DFT results

## rhombohedral ZnCrTi(PO4)3 in R3c
r2SCAN+U and HSE06 results
largest longitudinal e: 0.12 C/m²
largest longitudinal d: 0.5 pC/N
largest shear d: 1.0 pC/N
size of hydrostatic d: 0.5 pC/N
largest longitudinal g: 6.3 mV m/N
largest thickness coupling k2: 0.1 %

## monoclinic ordered Ga0.75Al0.25N in Cm
r2SCAN meta-GGA results
largest longitudinal e: 0.88 C/m²
largest longitudinal d: 2.9 pC/N
largest shear d: 4.1 pC/N
size of hydrostatic d: 0.0 pC/N
largest longitudinal g: 31.0 mV m/N
largest thickness coupling k2: 2.1 %

## rhombohedral CsGeI3
r2SCAN+rVV10 and r2SCAN results
largest longitudinal e: 0.74 C/m²
largest longitudinal d: 32.5 pC/N
largest shear d: 54.8 pC/N
size of hydrostatic d: 33.3 pC/N
largest longitudinal g: 210 mV m/N
largest thickness coupling k2: 13.9 %

## orthorhombic ordered Hf0.5Ti0.5O2 in P21212
r2SCAN meta-GGA results
largest longitudinal e: 0.13 C/m²
largest longitudinal d: 1.0 pC/N
largest shear d: 5.1 pC/N
size of hydrostatic d: 0.0 pC/N
largest longitudinal g: 2.0 mV m/N
largest thickness coupling k2: 0.0 %

## hexagonal ordered Ga0.5Al0.5Te in P-6m2
r2SCAN+rVV10 and r2SCAN results
largest longitudinal e: 0.11 C/m²
largest longitudinal d: 1.8 pC/N
largest shear d: 3.7 pC/N
size of hydrostatic d: 0.0 pC/N
largest longitudinal g: 19.2 mV m/N
largest thickness coupling k2: 0.1 %

## ZnCoGeO4 in P4122
r2SCAN+U and HSE06 results
largest longitudinal e: 0.00 C/m²
largest longitudinal d: 0.0 pC/N
largest shear d: 0.2 pC/N
size of hydrostatic d: 0.0 pC/N
largest longitudinal g: 0.0 mV m/N
largest thickness coupling k2: 0.0 %

## tetragonal NbOBr3 in P-421m
r2SCAN+rVV10 and r2SCAN results
largest longitudinal e: 0.01 C/m²
largest longitudinal d: 0.3 pC/N
largest shear d: 1.8 pC/N
size of hydrostatic d: 0.0 pC/N
largest longitudinal g: 4.6 mV m/N
largest thickness coupling k2: 0.0 %

## tetragonal MgZnGeO4 in P4122
r2SCAN meta-GGA results
largest longitudinal e: 0.00 C/m²
largest longitudinal d: 0.0 pC/N
largest shear d: 0.3 pC/N
size of hydrostatic d: 0.0 pC/N
largest longitudinal g: 0.0 mV m/N
largest thickness coupling k2: 0.0 %